Computed values

Ba2SrSn3O9 (P4/mmm), +3% isotropic strain within the (001) plane by PET-MAD-S 1.6+D3(BJ) (machine-learned potential) -> ΔE vs. the undeformed cell 24.44 meV per atom, mean biaxial stress (tension positive) 8.881 GPa
hcp Ti, -2.4% isotropic strain within the (10-10) plane by PET-MAD-S 1.6 (machine-learned potential) -> ΔE vs. the undeformed cell 5.913 meV per atom, mean biaxial stress (tension positive) -2.139 GPa
InAlP2 (P-4m2), (001) biaxial strain, ε_∥ = +2%, ε_⊥ = 0 by GFN1-xTB (tight binding) -> ΔE vs. the undeformed cell 8.875 meV per atom, mean biaxial stress (tension positive) 2.839 GPa
ZrSb2 (Fddd), -2.25% isotropic strain within the (100) plane by MACE-MPA-0 (machine-learned potential) -> ΔE vs. the undeformed cell 14.08 meV per atom, mean biaxial stress (tension positive) -4.514 GPa
Mg4S3Te (Pm), +0.75% uniaxial strain along [010] by DFT (PBEsol) -> ΔE vs. the undeformed cell 0.189 meV per atom, uniaxial stress (+ tensile, − compressive) 0.324 GPa
Pb2HfTiO6 (Pmm2), -1.6% biaxial strain in the (001) plane by MACE-MPA-0 (machine-learned potential) -> ΔE vs. the undeformed cell 3.567 meV per atom, mean biaxial stress (tension positive) -2.137 GPa
HfTiN (Cmmm), +2.4% [010] uniaxial strain, lateral dimensions fixed by MACE-MPA-0 (machine-learned potential) -> ΔE vs. the undeformed cell 8.021 meV per atom, uniaxial stress (+ tensile, − compressive) 7.460 GPa
PbSnS3 (R3m), +2.4% isotropic strain within the (0001) plane by rev-vdW-DF2 (remark: doubtful) -> ΔE vs. the undeformed cell 5.272 meV per atom
YScN2 (P4/mmm), uniaxial strain ε = +2% along [110] by SevenNet-0 (machine-learned potential) -> ΔE vs. the undeformed cell 3.909 meV per atom, uniaxial stress (+ tensile, − compressive) 4.617 GPa
Cd3ZnSe4 (Pm), uniaxial strain ε = +0.8% along [100] by Stillinger-Weber (force field) -> ΔE vs. the undeformed cell 0.484 meV per atom, uniaxial stress (+ tensile, − compressive) 0.722 GPa
face-centered cubic Pd, +2% isotropic strain within the (001) plane by GFN1-xTB (tight binding) -> ΔE vs. the undeformed cell -0.307 meV per atom, mean biaxial stress (tension positive) 0.633 GPa
RbCuTiN2 (P-4m2), +1.6% biaxial strain in the (110) plane, other dimensions held by DFT (PBEsol) -> ΔE vs. the undeformed cell 4.675 meV per atom, mean biaxial stress (tension positive) 2.901 GPa
Sn3SiC4 (P-43m), -0.8% isotropic strain within the (001) plane by SevenNet-l3i5 (machine-learned potential) -> ΔE vs. the undeformed cell 1.107 meV per atom, mean biaxial stress (tension positive) -1.525 GPa
YGaAl4N6 (Cm), +0.5% isotropic strain within the (001) plane by DFT (PBE) -> ΔE vs. the undeformed cell 0.593 meV per atom, mean biaxial stress (tension positive) 1.635 GPa
Fe6Co5Ni (Pmmm), strained +4.5% in shear between [010] and [100] by MEAM (force field) -> ΔE vs. the undeformed cell 11.36 meV per atom, shear component of the stress tensor 6.942 GPa
Mo (Im-3m), +1.2% uniaxial strain along [111] by PET-OMAD-S (machine-learned potential) -> ΔE vs. the undeformed cell 1.410 meV per atom, uniaxial stress (+ tensile, − compressive) 2.350 GPa
B2NAs (Pm), strained +4.5% in shear between [001] and [010] by PET-MAD-S 1.6 (machine-learned potential) (remark: doubtful: it relaxed to a cell whose proportions differ from the given one's by over 8%) -> ΔE vs. the undeformed cell 11.02 meV per atom, shear component of the stress tensor 7.542 GPa
ScInN2 (R-3m), +0.8% isotropic strain within the (0001) plane by PET-OMat-S+D3(BJ) (machine-learned potential) -> ΔE vs. the undeformed cell 1.902 meV per atom, mean biaxial stress (tension positive) 3.152 GPa
MgZn4O5 (I-4m2), (110) biaxial strain, ε_∥ = +3%, ε_⊥ = 0 by MACE-MPA-0 (machine-learned potential) -> ΔE vs. the undeformed cell 17.04 meV per atom, mean biaxial stress (tension positive) 6.827 GPa
NiAlF5 (C2/m), (001) biaxial strain, ε_∥ = +1.6%, ε_⊥ = 0 by CHGNet 0.3.0 (machine-learned potential) -> ΔE vs. the undeformed cell 4.221 meV per atom, mean biaxial stress (tension positive) 3.427 GPa
Li2TaNbO6 (R-3), uniaxial strain ε = +1% along [11-20] by DFT (PBEsol) -> ΔE vs. the undeformed cell 0.611 meV per atom, uniaxial stress (+ tensile, − compressive) 2.187 GPa
HfTi2N3 (C2/m), +1.5% biaxial strain in the (001) plane by PET-OMat-S (machine-learned potential) -> ΔE vs. the undeformed cell 6.697 meV per atom, mean biaxial stress (tension positive) 6.791 GPa
fcc Cu, -1% isotropic strain within the (001) plane by PET-OMAD-S (machine-learned potential) -> ΔE vs. the undeformed cell 0.971 meV per atom, mean biaxial stress (tension positive) -1.433 GPa
TiFe3Co2 (Cmmm), -3% biaxial strain in the (010) plane, other dimensions held by PET-OMat-S (machine-learned potential) -> ΔE vs. the undeformed cell 26.53 meV per atom, mean biaxial stress (tension positive) -12.42 GPa